DFT-HSE06 run on trigonal HfV3In2C2 (11-20) surface (space group P3m1), slab thickness = 7.6 Å finished: work function φ = 3.50 eV
SevenNet-0 (machine-learned potential) run on hexagonal SrPtGa (space group P-6m2), neutral carbon interstitial defect, 24-atom supercell, referenced to the pure elements finished: defect formation enthalpy ΔH_f = 1.36 eV
TM run on tetragonal CaRuFeSi2 (space group I-4m2), nickel incorporated on the iron sublattice, substitution level 1/5 finished: electronic density of states near the Fermi level (within about 0.4 eV) = 0.567 states/eV per atom, spin polarisation near the Fermi level = -28.24 %, total spin magnetic moment of the cell = 7.259 μB, maximum local spin moment = 1.866 μB
DFT-r2SCAN run on monoclinic Ga4Al2P3Sb3 (space group Pm), zinc incorporated on the gallium sublattice (next to 1 P and 3 Sb), substitution level 1/8 finished: substitutional energy = 0.38 eV
TM run on rhombohedral ordered In0.25Ga0.75P0.875As0.125 (space group R3m) finished: computed largest energy gap near the Fermi level = 1.068 eV, computed highest occupied to lowest unoccupied eigenvalue gap = 1.068 eV
Stillinger-Weber (force field) run on orthorhombic ordered Cd0.25Hg0.75S0.5Te0.25Se0.25 (space group Amm2) finished: aggregate shear-wave velocity V_S = 1.712 km s⁻¹, Debye temperature (elastic) = 188.5 K
r2SCAN+D3(BJ)-ATM run on orthorhombic Ca2VN3 (space group Cmc2_1), phosphorus incorporated on the nitrogen sublattice (4-fold site), substitution level 1/18 finished: computed largest energy gap near the Fermi level = 2.071 eV, computed highest occupied to lowest unoccupied eigenvalue gap = 2.071 eV
vdW-DF2 run on Cd3Zn2S3Te2 (space group Cm), (010) surface, 8.3 Å film finished: EA = 4.43 eV
PET-OMat-S (machine-learned potential) run on Zr3O (space group R-3c), Na substituting for Zr, 1 in 24 finished: substitutional energy = 2.04 eV
DFT-PBEsol run on Nb3Pd2 (space group I4/mmm), (101) surface, 8.3 Å film finished: work function φ = 4.34 eV
DFT-HSE06 run on rhombohedral CaBi2TiO6 (space group R3), hafnium incorporated on the bismuth sublattice (3-fold site), substitution level 1/6 finished: computed largest energy gap near the Fermi level = 2.014 eV, computed highest occupied to lowest unoccupied eigenvalue gap = 1.710 eV, total spin magnetic moment of the cell = 1 μB, maximum local spin moment = 0.424 μB
DFT-r2SCAN run on monoclinic V2Pd5 (001) surface (space group C2/c), slab thickness = 3.5 Å (remark: doubtful: it includes the strain energy of another functional's geometry) finished: surface energy per unit area = 1.85 J/m2